compound; symmetry; method; remark; energy of mixing from Al5InN6 and Al5GaN6 in the C2/m structure [meV/atom]
monoclinic Al10InGaN12; C2/m; PBE0; doubtful: it includes the strain energy of another functional's geometry; 5.990